compound, space group, functional, remark, E − E_rocksalt [meV/atom]
wurtzite mercury selenide, No. 186, LDA, -, -60.24
TiC, P-6m2, rSCAN, doubtful: it includes the strain energy of another functional's geometry, 734.7
zinc selenide (ZnSe), No. 194, RPA@r²SCAN, -, -2.84
neptunium nitride (NpN), No. 194, r²SCAN+SOC, doubtful: it includes the strain energy of another functional's geometry, 338.5
bismuth monotelluride (BiTe), No. 216, r2SCAN, -, 292.8
NbC, P-6m2, RPA@r²SCAN, -, 445.3
mercuric oxide (HgO), No. 186, r2SCAN, doubtful: this method may have relaxed the cell to another structure than the given one, 1.28
LiCl, P63mc, PBEsol, -, 15.92
yttrium monoselenide (YSe), No. 216, LDA, doubtful: it includes the strain energy of another functional's geometry, 532.1
potassium astatide (KAt), No. 216, PBEsol, -, 121.0